LaPd4Cu (space group P-6m2) | r2SCAN | principal EFG component Vzz at the La site: 8.69 ×10²¹ V/m² | La quadrupolar asymmetry parameter ηQ: 0.00 | size of the La NMR quadrupolar coupling CQ: 43.3 MHz | maximum lanthanum nuclear quadrupole resonance (NQR) frequency: 9.28 MHz | principal EFG component Vzz at the Cu site: -5.33 ×10²¹ V/m² | Cu quadrupolar asymmetry parameter ηQ: 0.00
ZnFeGeO4 (space group P4122) | r2SCAN+U | principal EFG component Vzz at the Ge site: 0.88 ×10²¹ V/m² | Ge quadrupolar asymmetry parameter ηQ: 0.34 | size of the Ge NMR quadrupolar coupling CQ: 4.19 MHz | maximum germanium nuclear quadrupole resonance (NQR) frequency: 0.691 MHz
Y3Sc4Pd4 (space group Immm) | r2SCAN | principal EFG component Vzz at the Sc site: 0.59 ×10²¹ V/m² | Sc quadrupolar asymmetry parameter ηQ: 0.20 | size of the Sc NMR quadrupolar coupling CQ: 3.15 MHz | maximum scandium nuclear quadrupole resonance (NQR) frequency: 0.673 MHz
BaRuAgP (space group P4/nmm) | r2SCAN | principal EFG component Vzz at the Ba site: -14.2 ×10²¹ V/m² | Ba quadrupolar asymmetry parameter ηQ: 0.00 | size of the Ba NMR quadrupolar coupling CQ: 80.8 MHz | maximum barium nuclear quadrupole resonance (NQR) frequency: 40.4 MHz | principal EFG component Vzz at the Ru site: 5.98 ×10²¹ V/m² | Ru quadrupolar asymmetry parameter ηQ: 0.00
Ca2FeIr3Si4 (space group P-4m2) | r2SCAN | principal EFG component Vzz at the Ca site: 1.15 ×10²¹ V/m² | Ca quadrupolar asymmetry parameter ηQ: 0.05 | size of the Ca NMR quadrupolar coupling CQ: 1.13 MHz | maximum calcium nuclear quadrupole resonance (NQR) frequency: 0.243 MHz | principal EFG component Vzz at the Fe site: -3.12 ×10²¹ V/m² | Fe quadrupolar asymmetry parameter ηQ: 0.78
RbHo2Cu3S5 (space group Cmcm) | r2SCAN | principal EFG component Vzz at the Rb site: 4.30 ×10²¹ V/m² | Rb quadrupolar asymmetry parameter ηQ: 0.55 | size of the Rb NMR quadrupolar coupling CQ: 13.9 MHz | maximum rubidium nuclear quadrupole resonance (NQR) frequency: 7.27 MHz
TlInZrSe3 (space group P2_1/m) | r2SCAN+rVV10 | principal EFG component Vzz at the Zr site: -1.35 ×10²¹ V/m² | Zr quadrupolar asymmetry parameter ηQ: 0.25 | size of the Zr NMR quadrupolar coupling CQ: 5.73 MHz | maximum zirconium nuclear quadrupole resonance (NQR) frequency: 1.70 MHz
Y4NiAu3 (space group Pmm2) | r2SCAN | principal EFG component Vzz at the Ni site: -2.90 ×10²¹ V/m² | Ni quadrupolar asymmetry parameter ηQ: 0.40 | size of the Ni NMR quadrupolar coupling CQ: 11.4 MHz | maximum nickel nuclear quadrupole resonance (NQR) frequency: 5.83 MHz
AlSnSe (space group R-3m) | r2SCAN+rVV10 | principal EFG component Vzz at the Al site: -2.02 ×10²¹ V/m² | Al quadrupolar asymmetry parameter ηQ: 0.00 | size of the Al NMR quadrupolar coupling CQ: 7.16 MHz | maximum aluminum nuclear quadrupole resonance (NQR) frequency: 2.15 MHz | principal EFG component Vzz at the Sn site: -3.10 ×10²¹ V/m² | Sn quadrupolar asymmetry parameter ηQ: 0.00
Ti4Mo2Au3C3 (space group C2/c) | r2SCAN | principal EFG component Vzz at the Mo site: 3.13 ×10²¹ V/m² | Mo quadrupolar asymmetry parameter ηQ: 0.64 | size of the Mo NMR quadrupolar coupling CQ: 1.67 MHz | maximum molybdenum nuclear quadrupole resonance (NQR) frequency: 0.468 MHz
Pd2CuAg2 (space group C2/c) | r2SCAN | principal EFG component Vzz at the Pd site: -1.71 ×10²¹ V/m² | Pd quadrupolar asymmetry parameter ηQ: 0.99 | size of the Pd NMR quadrupolar coupling CQ: 27.3 MHz | maximum palladium nuclear quadrupole resonance (NQR) frequency: 7.22 MHz | principal EFG component Vzz at the Cu site: -1.21 ×10²¹ V/m² | Cu quadrupolar asymmetry parameter ηQ: 0.51
YScAu4Ga2 (space group R-3m) | r2SCAN | principal EFG component Vzz at the Ga site: 2.06 ×10²¹ V/m² | Ga quadrupolar asymmetry parameter ηQ: 0.00 | size of the Ga NMR quadrupolar coupling CQ: 8.53 MHz | maximum gallium nuclear quadrupole resonance (NQR) frequency: 4.27 MHz
BaCuS3 (space group P2_1) | r2SCAN+rVV10 | principal EFG component Vzz at the Ba site: 2.74 ×10²¹ V/m² | Ba quadrupolar asymmetry parameter ηQ: 0.50 | size of the Ba NMR quadrupolar coupling CQ: 15.7 MHz | maximum barium nuclear quadrupole resonance (NQR) frequency: 8.15 MHz | principal EFG component Vzz at the Cu site: -4.59 ×10²¹ V/m² | Cu quadrupolar asymmetry parameter ηQ: 0.08
AgZn2Ga8 (space group P-1) | r2SCAN | principal EFG component Vzz at the Ag site: -3.37 ×10²¹ V/m² | Ag quadrupolar asymmetry parameter ηQ: 1 | principal EFG component Vzz at the Zn site: -2.32 ×10²¹ V/m² | Zn quadrupolar asymmetry parameter ηQ: 0.27 | size of the Zn NMR quadrupolar coupling CQ: 6.84 MHz | maximum zinc nuclear quadrupole resonance (NQR) frequency: 2.02 MHz
LiMg2AlS4 (space group Pmn2_1) | r2SCAN | principal EFG component Vzz at the Li site: 0.035 ×10²¹ V/m² | Li quadrupolar asymmetry parameter ηQ: 0.31 | size of the Li NMR quadrupolar coupling CQ: 0.034 MHz | maximum lithium nuclear quadrupole resonance (NQR) frequency: 0.017 MHz | principal EFG component Vzz at the Mg site: 0.20 ×10²¹ V/m² | Mg quadrupolar asymmetry parameter ηQ: 0.75
YCuPO (space group P4/nmm) | r2SCAN | principal EFG component Vzz at the P site: -1.50 ×10²¹ V/m² | P quadrupolar asymmetry parameter ηQ: 0.00 | principal EFG component Vzz at the O site: 1.43 ×10²¹ V/m² | O quadrupolar asymmetry parameter ηQ: 0.00 | size of the O NMR quadrupolar coupling CQ: 0.886 MHz | maximum oxygen nuclear quadrupole resonance (NQR) frequency: 0.266 MHz
NiFeTeO6 (space group P4_2nm) | r2SCAN+U | principal EFG component Vzz at the Ni site: -8.17 ×10²¹ V/m² | Ni quadrupolar asymmetry parameter ηQ: 0.01 | size of the Ni NMR quadrupolar coupling CQ: 32.0 MHz | maximum nickel nuclear quadrupole resonance (NQR) frequency: 16.0 MHz | principal EFG component Vzz at the Fe site: -3.73 ×10²¹ V/m² | Fe quadrupolar asymmetry parameter ηQ: 0.65
K8CaPo6 (space group I-42m) | r2SCAN+rVV10 | principal EFG component Vzz at the K site: 0.84 ×10²¹ V/m² | K quadrupolar asymmetry parameter ηQ: 0.80 | size of the K NMR quadrupolar coupling CQ: 1.23 MHz | maximum potassium nuclear quadrupole resonance (NQR) frequency: 0.677 MHz | principal EFG component Vzz at the Ca site: 2.16 ×10²¹ V/m² | Ca quadrupolar asymmetry parameter ηQ: 0.00
LaZr3 (space group P4/mmm) | r2SCAN | principal EFG component Vzz at the La site: -18.0 ×10²¹ V/m² | La quadrupolar asymmetry parameter ηQ: 0.00 | size of the La NMR quadrupolar coupling CQ: 89.9 MHz | maximum lanthanum nuclear quadrupole resonance (NQR) frequency: 19.3 MHz
TiPd7Cu4 (space group P-3m1) | r2SCAN | principal EFG component Vzz at the Ti site: -1.59 ×10²¹ V/m² | Ti quadrupolar asymmetry parameter ηQ: 0.00 | size of the Ti NMR quadrupolar coupling CQ: 9.48 MHz | maximum titanium nuclear quadrupole resonance (NQR) frequency: 2.03 MHz
Sc2RuC2 (space group P4/mbm) | r2SCAN | principal EFG component Vzz at the Sc site: -1.40 ×10²¹ V/m² | Sc quadrupolar asymmetry parameter ηQ: 0.26 | size of the Sc NMR quadrupolar coupling CQ: 7.45 MHz | maximum scandium nuclear quadrupole resonance (NQR) frequency: 1.59 MHz | principal EFG component Vzz at the C site: -1.57 ×10²¹ V/m² | C quadrupolar asymmetry parameter ηQ: 0.81
Ti4GeC2Sb (space group P-6m2) | r2SCAN | principal EFG component Vzz at the Ge site: -21.4 ×10²¹ V/m² | Ge quadrupolar asymmetry parameter ηQ: 0.00 | size of the Ge NMR quadrupolar coupling CQ: 101 MHz | maximum germanium nuclear quadrupole resonance (NQR) frequency: 16.9 MHz | principal EFG component Vzz at the C site: 0.13 ×10²¹ V/m² | C quadrupolar asymmetry parameter ηQ: 0.00
Sb2TeS2 (space group R-3m) | r2SCAN+rVV10 | principal EFG component Vzz at the S site: -5.56 ×10²¹ V/m² | S quadrupolar asymmetry parameter ηQ: 0.00 | size of the S NMR quadrupolar coupling CQ: 9.32 MHz | maximum sulfur nuclear quadrupole resonance (NQR) frequency: 4.66 MHz
BaCuP (space group P6_3/mmc) | r2SCAN | principal EFG component Vzz at the Ba site: -10.1 ×10²¹ V/m² | Ba quadrupolar asymmetry parameter ηQ: 0.00 | size of the Ba NMR quadrupolar coupling CQ: 57.7 MHz | maximum barium nuclear quadrupole resonance (NQR) frequency: 28.8 MHz | principal EFG component Vzz at the Cu site: 12.5 ×10²¹ V/m² | Cu quadrupolar asymmetry parameter ηQ: 0.00